Relaxed structures from a DFT study of B on Si's site next to O on N's site in Si3N4 (P63/m)

They can include metastable forms and reference structures, such as a clean host or a free molecule. Learned potentials proposed many of the starting structures, and made any amorphous part.

A periodic cell (BN95OSi71, charge -2), relaxed in HSE06:
168
Lattice="0 -13.173 0 11.4082 -6.5865 0 -3.8027 6.5865 11.6245" pbc="T T T"
N 8.626 -15.352 0.737
Si 5.391 -14.696 0.728
Si 9.987 -14.253 0.717
N 5.201 -12.971 0.741
N 1.353 -11.188 0.725
Si -0.231 -10.453 0.725
N 4.818 -8.764 0.719
N 7.602 -8.768 0.729
N -0.024 -8.741 0.739
Si 1.575 -8.096 0.718
Si 9.203 -8.101 0.713
Si 6.219 -7.734 0.709
N 1.432 -6.373 0.721
N 9.022 -6.371 0.719
N 5.181 -4.604 0.734
Si 3.588 -3.91 0.734
N 1.009 -2.23 0.699
N 3.794 -2.191 0.73
Si 2.39 -1.175 0.712
Si 7.375 -10.48 0.783
O 8.878 -11.087 0.995
N 10.381 -17.57 2.179
Si 7.819 -15.849 2.175
N 6.227 -15.148 2.184
N 2.359 -13.392 2.169
N 9.966 -13.354 2.212
Si 5.159 -12.024 2.193
Si 2.184 -11.662 2.17
Si 9.796 -11.64 2.215
N 3.775 -10.987 2.17
N 6.541 -10.987 2.218
Si 3.998 -9.269 2.165
N 2.416 -8.557 2.174
N 10.036 -8.546 2.172
N 6.185 -6.79 2.159
Si 1.372 -5.429 2.171
Si 8.986 -5.429 2.176
Si 6.011 -5.062 2.193
N -0.021 -4.395 2.173
N 2.782 -4.411 2.193
N 7.604 -4.394 2.18
Si 0.203 -2.684 2.161
N 8.621 -15.35 3.636
Si 5.393 -14.705 3.639
Si 10.015 -14.318 3.642
N 5.196 -12.981 3.639
N 1.357 -11.213 3.629
Si -0.221 -10.488 3.631
N -0.007 -8.773 3.634
N 4.81 -8.779 3.612
N 7.601 -8.789 3.613
Si 1.584 -8.098 3.627
Si 9.195 -8.111 3.625
Si 6.214 -7.749 3.599
N 1.412 -6.372 3.635
N 9.027 -6.383 3.628
N 5.184 -4.62 3.648
N 1.015 -2.19 3.621
N 3.8 -2.203 3.633
Si 2.415 -1.17 3.624
N 8.979 -11.198 3.684
Si 7.39 -10.506 3.653
Si 3.599 -3.924 3.654
N 6.193 -6.81 5.033
Si 5.177 -12.033 5.093
Si 2.2 -11.673 5.076
N 3.788 -11.006 5.056
N 6.582 -11.018 5.099
Si 3.994 -9.293 5.061
N 2.421 -8.56 5.076
N -1.4 -6.791 5.1
Si 1.402 -5.425 5.099
Si 8.989 -5.434 5.088
Si -1.583 -5.069 5.112
Si 6.01 -5.077 5.137
N 0.01 -4.395 5.096
N 2.806 -4.417 5.115
N 7.612 -4.401 5.065
Si 0.213 -2.679 5.081
Si 7.819 -2.687 5.09
N -1.371 -1.978 5.074
N 6.237 -1.966 5.088
N 2.383 -0.223 5.08
N -1.016 2.183 5.088
N 8.63 -15.334 6.531
N 5.211 -12.971 6.548
N 1.386 -11.2 6.53
Si -0.196 -10.487 6.536
Si 7.399 -10.508 6.545
N 0.011 -8.77 6.541
N 4.813 -8.84 6.491
N 7.612 -8.803 6.491
Si 1.605 -8.1 6.543
Si 9.196 -8.116 6.53
Si 6.193 -7.799 6.453
N 9.053 -6.391 6.532
N 1.019 -2.177 6.534
N 3.812 -2.207 6.547
Si 2.433 -1.172 6.539
N 8.985 -11.213 6.559
Si -1.379 -7.737 6.551
N 1.426 -6.375 6.552
N 5.233 -4.628 6.589
Si 3.667 -3.95 6.585
Si 5.402 -1.533 6.551
N 6.085 -6.881 7.829
N 7.675 -4.388 7.912
Si 5.192 -12.014 8.002
N 3.812 -10.972 7.997
N 6.589 -10.978 8.001
Si 4.048 -9.243 8.002
N 2.441 -8.552 7.992
N -1.416 -6.789 8.008
Si 1.415 -5.417 8.01
Si -1.591 -5.06 8.014
N 0.01 -4.398 8
N 2.81 -4.405 8.034
Si 0.215 -2.681 7.987
Si 7.824 -2.695 7.983
N -1.374 -1.995 7.977
N 6.252 -1.951 7.995
N 2.389 -0.202 7.984
Si -2.379 1.164 7.986
Si 2.223 1.528 7.991
N -0.977 2.186 7.987
Si 6.14 -5.2 8.207
Si 7.378 -10.405 9.446
N 4.852 -8.716 9.438
N 7.604 -8.691 9.44
Si 1.602 -8.098 9.448
Si 6.252 -7.51 9.442
N 1.01 -2.165 9.443
Si -2.197 -1.507 9.434
Si 5.397 -1.538 9.449
Si 2.424 -1.152 9.44
N -2.269 0.209 9.428
N 5.221 0.206 9.45
N 1.388 1.985 9.446
N -2.789 4.39 9.447
N 0.004 -8.769 9.451
Si -1.403 -7.752 9.454
N 1.422 -6.373 9.461
N -2.441 -4.577 9.451
N 5.219 -4.561 9.51
Si 3.671 -3.931 9.502
N 3.795 -2.183 9.456
Si -0.201 2.685 9.452
B 6.394 -5.386 10.222
N 7.563 -4.484 10.812
Si 5.192 -12.001 10.89
N 3.813 -10.958 10.894
N 6.581 -10.958 10.893
Si 4.046 -9.227 10.878
N 2.431 -8.553 10.903
N -1.436 -6.787 10.9
Si 1.396 -5.425 10.916
Si -1.607 -5.054 10.898
N -0.001 -4.395 10.901
Si 7.769 -2.79 10.871
Si 0.204 -2.676 10.892
N -1.38 -1.982 10.9
N 6.235 -1.966 10.901
N 2.384 -0.19 10.891
Si -2.427 1.162 10.874
Si 2.223 1.541 10.901
N -1.008 2.185 10.904
N 6.076 -6.718 10.973
N 2.803 -4.416 10.953
